Simulation summary

Calculations on C13H8ClCuN5O [P21/m, No. 11] with HSE06 yield a calculated least direct gap of 3.61 eV. With r²SCAN, we obtain for CaLaB12 [P4/mmm, No. 123] an elastic constant (C11) of 471 GPa, an elastic constant (C12) of 18.0 GPa, an elastic constant (C13) of 17.1 GPa, an elastic constant (C33) of 467 GPa, an elastic constant (C44) of 69.5 GPa and an elastic constant (C66) of 73.6 GPa. With HSE06, we obtain for Pa2VO6 [Pnnm, No. 58] a calculated band gap of 1.8 eV. With r2SCAN+rVV10, we obtain for NaAu3ZrSe4 [P-43m, No. 215] an electron effective mass of 0.11 electron masses. With r2SCAN+rVV10 shifted to the HSE06 gap, we obtain for C30H16Cl2CuN4O4 [P-1, No. 2] a calculated onset above band gap of 0.30 eV, an onset of direct absorption at 10 per μm of 2.76 eV, a direct absorption at 589 nm of 0.00 per μm and an efficiency of an ideal solar cell 0.5 μm thick by direct absorption of 10.9 %. With r²SCAN, we obtain for TaNiZn [P-62m, No. 189] a nearest neighbours (Ni–Zn) of 2.48 Å and a nearest neighbours (Ta–Ni) of 2.64 Å. With r²SCAN, we obtain for Y2RuIrGa [Imm2, No. 44] an absorption of a small sphere in water (400 to 700 nm) of 14 μm²/μm³ and an absorption of a small sphere in water (700 to 1350 nm) of 5.7 μm²/μm³. Calculations on TiFe14Ge [Cmmm, No. 65] with r²SCAN yield an electrons per atom (filled shells, Ge 4p) of 3.4 and a band centre from the Fermi level (filled shells, Ge 4p) of -4.39 eV. With r²SCAN, we obtain for BaReO4F [C2/m, No. 12] an energy above hull of 80 meV/atom, a cohesive energy of 5.67 eV/atom, a density of 4.69 g/cm³ and a formation energy with spin-orbit coupling of -2.539 eV/atom. Calculations on Ca2MoF8 [C2/m, No. 12] with r2SCAN+U yield a bulk over shear modulus of 1.86, a longitudinal sound speed of 4.40 km/s, a transverse sound speed of 2.46 km/s, a mean sound speed of 2.74 km/s, a Debye temperature of 333 K and a minimum lattice thermal conductivity of 0.87 W/(m K). With r²SCAN, we obtain for HfNi2Ir [P4/mmm, No. 123] a resistivity times mean free path along worst axis of 16.7 ×10⁻¹⁶ Ω m² and a spin polarisation of current of -6 %. Calculations on Y2Ni2Pt5Ga [P4/mbm, No. 127] with r²SCAN yield a plasma frequency of 2.84 eV, a rms Fermi velocity of 2.94 ×10⁵ m/s, a resistivity times mean free path of 20.1 ×10⁻¹⁶ Ω m², a lowest plasma frequency of 2.70 eV, a highest plasma frequency of 3.09 eV and a resistivity times mean free path along best axis of 17.3 ×10⁻¹⁶ Ω m². With r²SCAN, we obtain for the 197Au Mössbauer spectrum of Ni4AuS8 [F-43m] a quadrupole splitting (Au) of 0.00 mm/s. Calculations on RaFeOsO6 [P312] with r2SCAN+U yield an electron effective mass of 1.90 electron masses. Calculations on C18H14N2O2 [P-1, No. 2] with r2SCAN+rVV10 yield an electron mass (at 16° from a) of 4.7 m_e, an electron mass (at 12° from c) of 6.9 m_e and an electron mass (at 3° from the normal to the ac plane) of 44 m_e. Calculations on Ti2WFe5B2 [P4/mbm, No. 127] with r²SCAN yield an interband ε2 (3 eV) of 24 and an interband ε2 (5 eV) of 11. With r2SCAN+U, we obtain for Sr7CaCo2Fe6O24 [Amm2] a states at the Fermi level of 0.11 per eV per atom. Calculations on Ta3FeB7 [Cmcm] with r²SCAN yield a formation energy of -0.6 eV per atom. Calculations on Ba2SrAl2Sb4 [C2/m] with r2SCAN+rVV10 yield a field gradient Vzz (Ba) of -1.15 ×10²¹ V/m², a field gradient's asymmetry (Ba) of 0.80, a quadrupole coupling size (Ba) of 6.58 MHz, a highest NQR line (Ba) of 3.63 MHz, a field gradient Vzz (Sr) of 5.72 ×10²¹ V/m² and a field gradient's asymmetry (Sr) of 0.04. With r²SCAN, we obtain for NbFeCo [Imma, No. 74] a states at the Fermi level of 0.82 per eV per atom. With r2SCAN+rVV10, we obtain for CsYHgSe3 [Cmcm, No. 63] a nearest neighbours (Hg–Se) of 2.59 Å, a nearest neighbours (Y–Se) of 2.90 Å and a nearest neighbours (Cs–Se) of 3.60 Å. Calculations on Pd5Au5Zn2 [C2/m, No. 12] with r²SCAN yield a volume of 16 Å³ per atom. Calculations on CeMg2Si2-type BaPd2As2 with r²SCAN yield an elastic constant (C11) of 137 GPa, an elastic constant (C12) of 33.6 GPa, an elastic constant (C13) of 38.6 GPa, an elastic constant (C33) of 82.7 GPa, an elastic constant (C44) of 23.8 GPa and an elastic constant (C66) of 23.8 GPa. With r²SCAN, we obtain for CaMoB4 [P6/mmm, No. 191] an elastic constant (C11) of 524 GPa, an elastic constant (C12) of 44.0 GPa, an elastic constant (C13) of 77.9 GPa, an elastic constant (C33) of 380 GPa and an elastic constant (C44) of 175 GPa.